DFT results

formula; symmetry; system; method; remark; result
trigonal C2HfN2Ta3; No. 156; -2.4% strain applied along the [0001] axis; SevenNet-l3i5 (machine-learned potential); -; "elastic strain energy 7.214 meV atom⁻¹; longitudinal stress in uniaxial tension (+) or compression (−) -8.005 GPa"
A-type gadolinium oxide; -; biaxially strained by +2% in the (0001) plane, cell otherwise fixed; DFT (PBEsol); doubtful; electron effective mass 2.95 m₀